## CdInSbTe in R3m, absolute temperature 300 K
r2SCAN+rVV10 results
intragranular κ_lat along the a axis (grain size 100 nm): 2.9 W/(m K)
lattice thermal conductivity κL of an individual 100 nm crystallite along the b axis: 2.9 W/(m K)
grain-interior phonon thermal conductivity parallel to c at 100 nm grain size: 2.4 W/(m K)

## BaB2S4 in Cc, at 300 K
r²SCAN results
intragranular κ_lat along the a axis (grain size 100 nm): 0.92 W/(m K)
lattice thermal conductivity κL of an individual 100 nm crystallite along the b axis: 0.64 W/(m K)
grain-interior phonon thermal conductivity parallel to c at 100 nm grain size: 2.1 W/(m K)

## RbV(SO4)2 in R-3, absolute temperature 300 K
r2SCAN+U results
intragranular κ_lat along the a axis (grain size 100 nm): 2.5 W/(m K)
lattice thermal conductivity κL of an individual 100 nm crystallite along the b axis: 2.5 W/(m K)
grain-interior phonon thermal conductivity parallel to c at 100 nm grain size: 0.76 W/(m K)

## Sr3BiAlO6 in P21/c, absolute temperature 600 K
r²SCAN results
intragranular κ_lat along the a axis (grain size 100 nm): 2.0 W/(m K)
lattice thermal conductivity κL of an individual 100 nm crystallite along the b axis: 1.1 W/(m K)
grain-interior phonon thermal conductivity parallel to c at 100 nm grain size: 2.0 W/(m K)

## MgFeGeO4 in Imma, absolute temperature 600 K
r2SCAN+U results
intragranular κ_lat along the a axis (grain size 100 nm): 6.0 W/(m K)
lattice thermal conductivity κL of an individual 100 nm crystallite along the b axis: 7.2 W/(m K)
grain-interior phonon thermal conductivity parallel to c at 100 nm grain size: 6.0 W/(m K)

## Ir2S3 in Pbcn, at 600 K
r²SCAN results
intragranular κ_lat along the a axis (grain size 100 nm): 6.0 W/(m K)
lattice thermal conductivity κL of an individual 100 nm crystallite along the b axis: 8.2 W/(m K)
grain-interior phonon thermal conductivity parallel to c at 100 nm grain size: 8.2 W/(m K)

## ilmenite CoMnO3, absolute temperature 300 K
r2SCAN+U results
intragranular κ_lat along the a axis (grain size 100 nm): 11 W/(m K)
lattice thermal conductivity κL of an individual 100 nm crystallite along the b axis: 11 W/(m K)
grain-interior phonon thermal conductivity parallel to c at 100 nm grain size: 8.3 W/(m K)

## InSbSe in Cm, absolute temperature 300 K
r2SCAN+rVV10 results
intragranular κ_lat along the a axis (grain size 100 nm): 1.4 W/(m K)
lattice thermal conductivity κL of an individual 100 nm crystallite along the b axis: 3.4 W/(m K)
grain-interior phonon thermal conductivity parallel to c at 100 nm grain size: 0.86 W/(m K)

## KNaGdTaO5 in P4/nmm, absolute temperature 300 K
r²SCAN results
intragranular κ_lat along the a axis (grain size 100 nm): 2.2 W/(m K)
lattice thermal conductivity κL of an individual 100 nm crystallite along the b axis: 2.2 W/(m K)
grain-interior phonon thermal conductivity parallel to c at 100 nm grain size: 1.3 W/(m K)

## LaCuO3 in Pbcm, absolute temperature 300 K
r²SCAN results
intragranular κ_lat along the a axis (grain size 100 nm): 4.1 W/(m K)
lattice thermal conductivity κL of an individual 100 nm crystallite along the b axis: 4.2 W/(m K)
grain-interior phonon thermal conductivity parallel to c at 100 nm grain size: 6.8 W/(m K)

## ZnAlAsSe in R3m, absolute temperature 300 K
r²SCAN results
intragranular κ_lat along the a axis (grain size 100 nm): 10 W/(m K)
lattice thermal conductivity κL of an individual 100 nm crystallite along the b axis: 10 W/(m K)
grain-interior phonon thermal conductivity parallel to c at 100 nm grain size: 6.2 W/(m K)

## trirutile iron(II) tantalate, absolute temperature 600 K
r2SCAN+U results
intragranular κ_lat along the a axis (grain size 100 nm): 3.1 W/(m K)
lattice thermal conductivity κL of an individual 100 nm crystallite along the b axis: 3.1 W/(m K)
grain-interior phonon thermal conductivity parallel to c at 100 nm grain size: 2.5 W/(m K)